Simulation summary

[DFT-PBEsol] In2Al3As5 (11-20) surface [R3m, #160], 6.2 Å thick: calculated minimum direct energy gap = 0.460 eV
[r2SCAN+rVV10] SnSb2Te4 [R-3m]: calculated minimum direct energy gap = 0.245 eV
[PBE0@PBE] MgCdTe2 [I-42d, #122]: calculated minimum direct energy gap = 3.010 eV
[DFT-HSE06] AlVC2 [P63mc], (10-10) surface, 14.2 Å film (remark: doubtful: the step to a band edge, which was taken from another method's bands, may not hold here): calculated minimum direct energy gap = 0.538 eV
[DFT (LDA)] Pb4SnS5 (010) surface [Immm, #71], 11.6 Å thick: calculated minimum direct energy gap = 0.831 eV
[DFT-HSE06] Sn2S3Se [Pm, #6]: calculated minimum direct energy gap = 1.519 eV
[revPBE+D3(BJ)] Ga2BAs3 [Imm2], (100) surface, 7.6 Å film: calculated minimum direct energy gap = 0.686 eV
[HSE06@PBE] MgZnSe2 [P3m1]: calculated minimum direct energy gap = 2.643 eV